| Compound | Symmetry | Case | Method | Result |
|---|---|---|---|---|
| YB3O6 | Ibam | - | r2SCAN meta-GGA | distance from boron to the furthest atom in its first coordination sphere 1.462 angstrom |
| Y2FeCo3B4 | C222 | uniaxial strain ε = +2.4% along [001] | DFT (PBEsol) | distance from boron to the furthest atom in its first coordination sphere 2.004 angstrom; average strain perpendicular to the loading direction -0.490 % |
| B3Sb2As | Imm2 | (001) plane strained biaxially by +0.75% | DFT (PBEsol) | distance from boron to the furthest atom in its first coordination sphere 2.277 angstrom; strain along the (001) plane normal -0.460 % |
| GaB2P3 | Cmc2_1 | (100) plane strained biaxially by +1.2% | DFT (PBE) | distance from boron to the furthest atom in its first coordination sphere 2.133 angstrom; strain along the (100) plane normal -0.332 % |
| FeNiB2 | Pmc2_1 | uniaxial strain ε = -1.6% along [010] | DFT (PBEsol) | distance from boron to the furthest atom in its first coordination sphere 2.161 angstrom; average strain perpendicular to the loading direction 0.531 % |
| Cr3AlB4 | Pmmm | uniaxial strain ε = +1.5% along [010] | DFT (PBEsol) | distance from boron to the furthest atom in its first coordination sphere 1.743 angstrom; average strain perpendicular to the loading direction -0.322 % |
| Sc3BN4 | Pm | at 9 gigapascals | DFT (PBEsol) | distance from boron to the furthest atom in its first coordination sphere 1.530 angstrom; volume strain εV -6.246 % |